First-principles data

Compound, Space group, Theory, Result
TaFe5C, P4/mmm, r2SCAN, formation energy per atom -0.11 eV per atom
NiTcO3 (nickel technetium oxide), R-3, r²SCAN+U, volume per atom 10.4 Å³/atom